Calculated properties

A neutral O interstitial in Si2N2O [Cmc21] (30-atom cell, from the pure elements) was studied in MACE-MPA-0 (machine-learned potential), where its defect formation energy equals 1.4 eV. Within SevenNet-0 (machine-learned potential), the neutral point defect v(Sn) in GeS4Sn [P3m1, no. 156] (pure-element reservoirs, 24-atom supercell) (remark: doubtful: it includes the strain energy of another functional's geometry) is found to have a defect formation energy of 2.8 eV. The neutral point defect v(Si) (site 2 of 11) in CSi11 [Cm, no. 8] (supercell of 36 atoms, under silicon-rich conditions) was studied in SevenNet-0 (machine-learned potential), where its defect formation energy equals 1.5 eV. Within DFT-LDA, the neutral point defect N(P) in Al2Ga2N3P [Cm, no. 8] (pure-element reservoirs, 32-atom supercell) (remark: doubtful: it includes the strain energy of another functional's geometry) is found to have a defect formation energy of -2.1 eV. Within SevenNet-0 (machine-learned potential), the neutral point defect v(Ge) in a sheet of GeSe (supercell of 36 atoms, under selenium-rich conditions) is found to have a defect formation energy of -0.2 eV. The neutral point defect v(Sn) (site 1 of 2) in Ge2Sn [P3m1, no. 156] (supercell of 24 atoms, under tin-rich conditions) was studied in PET-OMAD-S (machine-learned potential), where its defect formation energy equals 2.3 eV. Within PBE+D3(BJ), a neutral Se vacancy (site 5 of 6) in Sb4Se3Te3 [Pm] (40-atom cell, from the pure elements) is found to have a defect formation energy of 1.6 eV. Within PET-OMat-S (machine-learned potential), the neutral point defect v(Te) in CdSeSnTe [R3m, no. 160] (pure-element reservoirs, 28-atom supercell) is found to have a defect formation energy of 1.4 eV.